formula, space group, case, functional, remark, result, observed
ilmenite nickel titanium trioxide, -, -, TASK, not the ground state, largest atomic spin magnetic moment 1.687 Bohr magnetons, "ordered moment = 2.2 μB (trigonal, for Ni, 4.2 K)"
orthorhombic CuGeO3, Pmma, -, rVV10+SOC, not the ground state, largest atomic spin magnetic moment 0.625 Bohr magnetons; largest single-atom μ_orb (magnitude) 0.038 Bohr magnetons, -
INpO, P4/nmm, "two-dimensional crystal, 1-layer", rVV10+SOC, -, largest atomic spin magnetic moment 3.602 Bohr magnetons; largest single-atom μ_orb (magnitude) 2.892 Bohr magnetons, -
Al5InSb6, P3m1, "neutral Al vacancy (VAl) (site 1 of 5), cell size N_atoms = 48", r2SCAN+rVV10, -, largest atomic spin magnetic moment 0.237 Bohr magnetons, -